DFT results

At the PBEsol level, rutile TiO2 ((101) film at -3% biaxial strain, space group P21/c, the ideal rutile cell's axes) (remark: the same calculation in PBEsol on the r2SCAN+rVV10 structure missed its lab check) shows an a-axis high-frequency permittivity ε_∞ of 7.62, a b-axis optical permittivity of 7.48 and a c-axis electronic dielectric constant of 8.69.
According to r²SCAN + spin-orbit coupling + Boltzmann transport with a constant mean free path, tetragonal Cd1 Pt1 in P4/mmm (relaxed using the r2SCAN functional) (remark: the same calculation in r2SCAN missed its lab check; the mean Hall coefficient's sign depends on the scattering that is assumed) has a weak-field ordinary Hall coefficient at 295 K with the magnetic field along the a axis of -0.600 ×10⁻¹⁰ m³/C, a 295 K low-field ordinary Hall coefficient (B along c, electrons negative, holes positive) of 4.02 ×10⁻¹⁰ m³/C and an orientation-averaged normal Hall coefficient at 295 K (low field, negative for n-type conduction) of 0.941 ×10⁻¹⁰ m³/C.
According to HSE06 ΔSCF on r²SCAN geometries, the (H(i) + Te(Si)) complex in diamond cubic Si in Fd-3m (charge +1, atom: Te with 4 Si at 2.59 to 3.08 Å, part of the defect) (remark: such values missed their lab check, which had only other elements; one k-point can split like atoms by about 0.3 eV) has a Te 3d binding energy minus that of tellurium substituting for silicon in charge state +2 of -0.85 eV.
According to transition-state theory on r²SCAN+rVV10, the reaction SiMe3Cl → SiC3H9* + Cl* (SiMe3Cl = chlorotrimethylsilane) on bare TiN(100) (1.16 nm² cell, gas at 10 Pa) (remark: this method missed its lab check on sticking probabilities; its electronic state is in doubt; with estimated vibrations) has an Arrhenius activation energy of the surface reaction starting from the adsorbed state at 250 °C of 1.02 eV, a log10 of the forward prefactor in s⁻¹ at 250 °C, with the adsorbed state as the initial state of 11.7, a common logarithm of the forward reaction rate coefficient (per second, from the adsorbed state) at 250 °C of 1.8, a log10(k_rev/s⁻¹) at 250 °C of -5.2 and a log10 of the reactive uptake coefficient at 250 °C of -8.5.
According to r2SCAN, the (Sr(Hf) + N(O)) complex in ferroelectric orthorhombic HfO2 (charge 0, at a 3-fold site of O, C1 symmetry, local vibrational mode: the only one, mainly a stretch of O-N) (remark: its lab check passed, but had no case like this) has a harmonic vibrational wavenumber of 1002 cm⁻¹, a harmonic frequency ω with nitrogen-15 substituted for the defect's nitrogen-14 atom of 984 cm⁻¹ and a harmonic frequency ω with an O atom 1.40 Å away from the defect's N labeled as ¹⁸O instead of ¹⁶O of 976 cm⁻¹.
According to r2SCAN, an O atom (bonded to 1 In, 1 Ga and 1 Zn at 1.82 to 2.17 Å) in amorphous 1:3:6 indium-gallium-zinc oxide (defect-free, melt-quenched sample 1) (remark: such values missed their lab check; a learned potential made the glass) has a ¹⁷O quadrupolar coupling constant C_Q of 4.86 MHz and a η (EFG) of 0.25.
At the r²SCAN molecular dynamics level, the germanium recoil atom in cubic Ge in Fd-3m (PKA coordinated by 4 Ge, 144-atom supercell, 0 K, recoil direction [-1 -0.48 0.9], 16° from the direction to a bonded neighbor, impact parameter 0.7 Å with the Ge atom 2.4 Å ahead) shows a maximum kinetic energy of any atom other than the PKA at a recoil energy of 6.91 eV of 3.8 eV, a maximum kinetic energy of any atom other than the PKA at a recoil energy of 8.29 eV of 4.6 eV, a maximum kinetic energy of any atom other than the PKA at a recoil energy of 9.95 eV of 5.7 eV, a maximum kinetic energy of any atom other than the PKA at a recoil energy of 11.9 eV of 6.9 eV, a maximum kinetic energy of any atom other than the PKA at a recoil energy of 13.1 eV of 7.7 eV and a maximum kinetic energy of any atom other than the PKA at a recoil energy of 14.3 eV of 8.5 eV.
According to ωB97M-V//PBE0-D3(BJ), the gas-phase reaction Sn(OEt)4 → SnH(OEt)3 + MeCHO (remark: not checked against measurements) has a one-step activation enthalpy at 298 K of 191.0 kJ mol⁻¹, a G_TS − G_reactants at 298 K and 1 bar, single step of 193 kJ mol⁻¹, a G_TS − G_reactants at 500 K and 1 bar, single step of 193 kJ mol⁻¹ and a G_TS − G_reactants at 700 K and 1 bar, single step of 192 kJ mol⁻¹.
According to transition-state theory on rev-vdW-DF2//r²SCAN+rVV10 (no better than guessing on published processes), the initial uptake of bis(cyclopentadienyl)ruthenium after the inhibitor aniline (100 Pa; a layer with a one-molecule gap in each cell wherever it stays) on pristine Ru(0001) compared to a-SiO2 with a surface OH density of 4.1 per nm² (precursor partial pressure 10 Pa) (remark: this method missed its lab check on sticking probabilities; first steps on ideal surfaces, not a film's selectivity; one patch of a glass that a learned potential made; the slab has a lower form; this approach missed its lab check on selectivity; uptake on Ru(0001) may be too high) has a log10 of the uptake rate ratio of Ru(0001) to SiO2 at 150 °C of 18.1, a log10 of the uptake rate ratio of Ru(0001) to SiO2 at 250 °C of 14.6 and a log10 of the uptake rate ratio of Ru(0001) to SiO2 at 350 °C of 12.2.
According to r²SCAN+rVV10, zinc blende AlN co-doped with 16.7% Sr and 16.7% Sn on the cation sites (fully relaxed, single Al32Sr8Sn8N48 SQS) has an effective CN of N of 3.4 and an average bond length of N of 1.945 angstrom.
According to RPBE ΔSCF on r²SCAN+rVV10 geometries, an S atom (in OS; bonded to O, and to 2 Ru of the surface) of reacted SOCl2 (split into OS (on Al and Ru) and 2 × Cl (on Al and Ru)) on pristine RuAl(110) (adsorbed at a surface density of 1.00 × 10¹⁴ per cm²) (remark: not checked against measurements; other products may be lower) has a ΔE_B(S 2p3/2) with Φ of the adsorbate-free surface added, referenced to the S site bonded to O and 2 Cl in gaseous SOCl2 of -6.45 eV.
According to r2SCAN, wurtzite AlN co-doped with Mg (8.33% of cation sites) and V (4.17% of cation sites) (fully relaxed, single Al42Mg4V2N48 SQS) (remark: not checked against measurements) has a unit-cell parameter a of 3.133 angstrom and a lattice constant c of 4.996 angstrom.